First-principles data

| Compound | Symmetry | System | Method | Remark | Result |
|---|---|---|---|---|---|
| Rb2KTlI4 | P2/m | neutral K-on-Rb antisite defect (site 1 of 2), 32 atoms per supercell, pure elements as reference | r2SCAN+D3(BJ) | doubtful: it includes the strain energy of another functional's geometry | ΔE_f 0.07 eV |
| PtS | P42/m, No. 84 | platinum-site zirconium (Zr_Pt) (site 1 of 3), on 1 of 16 sublattice sites | vdW-DF2 | doubtful: it includes the strain energy of another functional's geometry | substitutional energy -2.20 eV |
| NaCa3Bi2H | Immm | (100) surface, 9.2 Å film | HISS+SOC | - | electron affinity 2.55 eV |
| MnPdTe2 | R3m, No. 160 | - | PBEsol+DMFT | - | maximum PM-phase persistent d-shell moment 3.755 μB; maximum equal-time d-shell moment 3.882 μB |